{"formula": "Sr2CaGa2", "sg": "R-3m", "xc": "DFT (r2SCAN)", "Ga 4s electron count per atom (filled states)": 1.5, "Ga 4s-band center vs. E_F (occupied states) [eV]": -5.70, "Ga 4p electron count per atom (filled states)": 3.1, "Ga 4p-band center vs. E_F (occupied states) [eV]": -1.22}
{"formula": "rhombohedral Mg-Ag-Ga compound Mg₄Ag₂Ga", "sg": "R3̄m, rhombohedral", "xc": "DFT (r2SCAN)", "mean atoms-in-molecules (AIM) charge on Mg [e]": 1.48, "mean atoms-in-molecules (AIM) charge on Ag [e]": -2.22, "mean atoms-in-molecules (AIM) charge on Ga [e]": -1.49}
{"formula": "orthorhombic potassium ruthenium oxide K₃RuO₃", "sg": "Cmcm, orthorhombic", "xc": "DFT (r2SCAN)", "C11 [GPa]": 53.5, "C12 [GPa]": 21.5, "C13 [GPa]": 19.9, "C22 [GPa]": 69.2, "C23 [GPa]": 18.0, "C33 [GPa]": 76.0}
{"formula": "rhombohedral calcium manganese tungsten oxide Ca₂MnWO₆", "sg": "R3, rhombohedral", "xc": "r2SCAN+U", "average on-site plus induced spin moment μ_s per Mn [Bohr magnetons]": 5}
{"formula": "NbW4Mo3", "sg": "Pmmm", "xc": "DFT (r2SCAN)", "Nb 4d electron count per atom (filled states)": 4.3, "Nb 4d-band center vs. E_F (occupied states) [eV]": -2.65, "W 5d electron count per atom (filled states)": 4.8, "W 5d-band center vs. E_F (occupied states) [eV]": -2.85, "Mo 4d electron count per atom (filled states)": 5.2, "Mo 4d-band center vs. E_F (occupied states) [eV]": -2.96}
{"formula": "orthorhombic copper germanium telluride (Cu₂GeTe₃)", "sg": "Imm2, orthorhombic", "xc": "r2SCAN+rVV10", "C44 [GPa]": 36.2, "C55 [GPa]": 34.6, "C66 [GPa]": 17.7}
{"formula": "rhombohedral Y-Fe-Co compound Y₃Fe₇Co₂", "sg": "R3̄m, rhombohedral", "xc": "DFT (r2SCAN)", "plasma energy ħω_p [eV]": 3.04, "Fermi-surface rms average of v_F [×10⁵ m/s]": 3.13, "ρ_0 × λ [×10⁻¹⁶ Ω m²]": 19.3, "lowest Drude plasma frequency [eV]": 2.29, "ħω_p (max) [eV]": 3.35, "ρλ product along the best axis [×10⁻¹⁶ Ω m²]": 15.8}
{"formula": "monoclinic Pd₈As₂P", "sg": "C2/m, monoclinic", "xc": "DFT (r2SCAN)", "average volume of palladium atoms by Bader partitioning [Å³]": 15.6, "average volume of arsenic atoms by Bader partitioning [Å³]": 14.2, "average volume of phosphorus atoms by Bader partitioning [Å³]": 12.9}
{"formula": "monoclinic strontium bismuth aluminum sulfide SrBiAlS₄", "sg": "P2₁/m, monoclinic", "xc": "r2SCAN+rVV10", "average volume per atom [Å3/atom]": 24}
{"formula": "rhombohedral thallium manganese iodide TlMn₃I₈", "sg": "R3̄m, rhombohedral", "xc": "r2SCAN+U+rVV10", "Mn-projected spin moment magnitude from a calculation with spin-orbit coupling [Bohr magnetons]": 4.63, "total m_s (with SOC) [μB per formula unit]": 14.53}
{"formula": "Ca2NiC2", "sg": "C2/c", "xc": "DFT (r2SCAN)", "interband ε_2 at 3 eV": 5.7, "interband ε_2 at 5 eV": 4.1}
{"formula": "Li4Cu3FeO8", "sg": "R-3m", "xc": "r2SCAN+U", "net spin moment [Bohr magnetons per atom]": 0.0}
{"formula": "cubic Zn-In-Ga-Sn compound ZnInGaSn", "sg": "F4̄3m, cubic", "xc": "DFT (r2SCAN)", "Sn 5p electron count per atom (filled states)": 2.5, "Sn 5p-band center vs. E_F (occupied states) [eV]": -3.41}
{"formula": "ScHf2Zn2", "sg": "Cmcm", "xc": "DFT (r2SCAN)", "absorption cross section per particle volume (C_abs/V) for a small sphere immersed in water, 400 to 700 nm [μm²/μm³]": 14, "absorption cross section per particle volume (C_abs/V) for a small sphere immersed in water, 700 to 1350 nm [μm²/μm³]": 4.5}
{"formula": "orthorhombic NbRb₅S₄F₂", "sg": "Amm2, orthorhombic", "xc": "hybrid DFT (HSE06)", "theoretical minimum direct band gap [eV]": 3.62, "theoretical energy gap including spin-orbit interaction [eV]": 3.62}
{"formula": "C33H34BLiN2O6", "sg": "P1", "xc": "r2SCAN with spin–orbit coupling", "band gap E_g including spin-orbit coupling (r2SCAN) [eV]": 3.75}